Calculated properties

Formula	Space group	Case	Method	Remark	Result
orthorhombic AlIn2N4Sc	#38	Cd atom occupying a Sc lattice site (Cd_Sc), 1 in 4	r²SCAN+D3(BJ)	-	M_tot per cell 1 Bohr magnetons; max. atomic spin moment m_s 0.240 Bohr magnetons
monoclinic S2Se6TaW3	#6	neutral Se vacancy (V_Se) (site 3 of 6), 24-atom cell	HISS	doubtful: the average over energy may be far from the value at the Fermi level itself, and can even change the other way	N(E) within ~0.4 eV of E_F 0.068 states/eV per atom
La4AgIn	P4/mmm	(110) surface, 5.5 Å film	r²SCAN+D3(BJ)-ATM	-	work function φ 3.2 eV
MgBeGe2P3Sb	P1	-	HSE06	-	calculated bandgap energy 1.3 eV